formula; symmetry; system; functional; remark; overall ΔE per removed atom [eV]
LaCl3(10-10) facet; -; reaction La* + 3 Cl* + CH3COOH(g) → La vacancy + LaCl2(CH3COO)(g) + HCl(g) at a top La atom (originally bonded to 8 Cl), cell area 1.96 nm²; RPBE//r²SCAN+rVV10; r2SCAN+rVV10 missed its lab check on which materials etch; 2.03
fluorinated α-phase Al2O3(0001) with 15.3 F per square nanometre; -; reaction Al* + 3 F* + SiBr4(g) → Al vacancy + AlF2Br(g) + SiFBr3(g) at a top Al atom (originally bonded to 3 O and 3 F), cell area 1.37 nm²; RPBE//r²SCAN+rVV10; r2SCAN+rVV10 missed its lab check on which materials etch; 2.18
bulk Co; P63/mmc; etch reaction Co(s) + 4 PF3(g) → Co(PF3)4(g); RPBE//r²SCAN+rVV10; "only r2SCAN+rVV10 has a lab check's verdict; a structure isn't fully relaxed"; -0.73
GaF3(s); R-3c; etch reaction GaF3(s) + 2 H(Me2amd)(g) → GaF(Me2amd)2(g) + 2 HF(g) (Me2amd = N,N'-dimethylacetamidinate); HSE06-D3(BJ)//r²SCAN+rVV10; only r2SCAN+rVV10 has a lab check's verdict; 1.98
fluorinated bixbyite Y2O3(111), with 3.1 F per nm²; -; reaction Y* + 3 F* + Hhfac(g) → Y vacancy + YF2(hfac)(g) + HF(g) at a top Y atom (originally bonded to 3 O and 3 F), 1.94 nm² cell; ωB97M-V//r²SCAN+rVV10; r2SCAN+rVV10 missed its lab check on which materials etch; 8.17
α-AlF3(01-12) with a single AlF3 ad-unit; -; reaction Al* + 3 F* + 2 pyridine(g) → AlF3(py)2(g) (py = pyridine) at the added Al atom (originally bonded to 5 F), cell area 1.92 nm²; rev-vdW-DF2//r²SCAN+rVV10; not checked against measurements; 0.25
5-fold site on the ScF3(100) surface; -; reaction Sc* + 3 F* + 2 CO(g) → Sc vacancy + ScF3(CO)2(g) at a top Sc atom (originally bonded to 5 F), cell area 1.62 nm²; ωB97M-V//r²SCAN+rVV10; "not checked against measurements; the vacancy's form may be peculiar to r2SCAN+rVV10"; 4.44
(100) face of β-ZrF4; -; reaction Zr* + 4 F* + HCOOH(g) → Zr vacancy + ZrF3(HCOO)(g) + HF(g) at a top Zr atom (originally bonded to 6 F), cell area 1.54 nm²; HSE06-D3(BJ)//r²SCAN+rVV10; r2SCAN+rVV10 missed its lab check on which materials etch; 3.33
CuCl2(001) facet; -; reaction Cu* + 2 Cl* + H2(g) → Cu vacancy + CuHCl(g) + HCl(g) at a top Cu atom (originally bonded to 4 Cl), cell area 1.67 nm²; rev-vdW-DF2//r²SCAN+rVV10; "r2SCAN+rVV10 missed its lab check on which materials etch; a lower magnetic state may exist; its electronic state is in doubt"; 4.01
amorphous HfO2 with 6.7×10¹⁴ F atoms/cm²; -; reaction Hf* + 4 F* + 2 HCOOH(g) → Hf vacancy + HfF2(HCOO)2(g) + 2 HF(g) at a top Hf atom (originally bonded to 5 F and 1 O), cell area 1.19 nm²; RPBE//r²SCAN+rVV10; "r2SCAN+rVV10 missed its lab check on which materials etch; one patch of a glass that a learned potential made; the surface is metastable, as it has a lower form"; 2.30
SnO2(s); P42/mnm; etch reaction SnO2(s) + 4 HCOOH(g) → Sn(HCOO)4(g) + 2 H2O(g); HSE06-D3(BJ)//r²SCAN+rVV10; only r2SCAN+rVV10 has a lab check's verdict; 0.74
HfF4(100) facet; -; reaction Hf* + 4 F* + 2 HNMe2(g) → Hf vacancy + HfF2(NMe2)2(g) + 2 HF(g) at a top Hf atom (originally bonded to 6 F), cell area 1.52 nm²; RPBE//r²SCAN+rVV10; r2SCAN+rVV10 missed its lab check on which materials etch; 3.24
Mo(110) with an adatom; -; reaction Mo* + 4 CO(g) → Mo(CO)4(g) at the added Mo atom (originally bonded to 4 Mo), 1.75 nm² cell; rev-vdW-DF2//r²SCAN+rVV10; not checked against measurements; -2.39
pristine bixbyite In2O3(111) surface; -; reaction In* + 3 HCl(g) + CH3CN(g) → In vacancy holding 3 H + InCl3(CH3CN)(g) at a top In atom (originally bonded to 5 O), cell area 1.78 nm²; HSE06-D3(BJ)//r²SCAN+rVV10; "not checked against measurements; the last uptake includes an O atom's return to its site"; -2.37
InF3(s); R-3c; etch reaction InF3(s) + 3 HNMe2(g) → In(NMe2)3(g) + 3 HF(g); RPBE//r²SCAN+rVV10; only r2SCAN+rVV10 has a lab check's verdict; 4.07
delta-ZnCl2 (100); -; reaction Zn* + 2 Cl* + 2 HNMe2(g) → Zn vacancy + Zn(NMe2)2(g) + 2 HCl(g) at a top Zn atom (originally bonded to 4 Cl), cell area 1.82 nm²; rev-vdW-DF2//r²SCAN+rVV10; r2SCAN+rVV10 missed its lab check on which materials etch; 4.58